Simulation summary

According to r2SCAN, a B atom occupying a Ga lattice site neighboring an As monovacancy in GaAs (net charge +3 e) (remark: such values missed their lab check, which had only other elements; one k-point can split like atoms by about 0.3 eV) has a Ga 2p binding-energy shift from the defect-free crystal in the initial-state approximation (average of 3 atoms 3.8 Å from the defect center) of 1.23 eV, a Ga 2p binding-energy shift from the defect-free crystal in the initial-state approximation (average of 6 atoms 4.0 Å from the defect center) of 0.75 eV and a Ga 2p binding-energy shift from the defect-free crystal in the initial-state approximation (average of 3 atoms 4.8 Å from the defect center) of 0.58 eV. According to r2SCAN, an In atom occupying a Ga lattice site neighboring the Ga self-interstitial in monoclinic Ga2O3 (charge state +3, at two Ga sites coordinated by 4 O at 1.84–1.87 Å and 6 O at 1.94–2.07 Å, respectively) (remark: such values missed their lab check, which had only other elements) has an initial-state Ga 2p core-level shift ΔE_B with respect to the perfect crystal for the atom at 1.3 Å from the defect centre of 1.93 eV, an initial-state Ga 2p core-level shift ΔE_B with respect to the perfect crystal for the atom at 2.1 Å from the defect centre of 1.46 eV and an initial-state Ga 2p core-level shift ΔE_B with respect to the perfect crystal for the atom at 2.9 Å from the defect centre of 2.07 eV. According to r2SCAN, Al on Ga's site next to In on Ga's site in wurtzite GaN (P63mc) (charge 0) (remark: such values missed their lab check, which had only other elements) has a Ga 2p binding-energy shift from the defect-free crystal in the initial-state approximation (average of 2 atoms 3.5 Å from the defect center) of 0.03 eV, a Ga 2p binding-energy shift from the defect-free crystal in the initial-state approximation (average of 4 atoms 4.2 Å from the defect center) of 0.03 eV and an initial-state Ga 2p core-level shift ΔE_B with respect to the perfect crystal for the atom at 4.8 Å from the defect centre of 0.00 eV.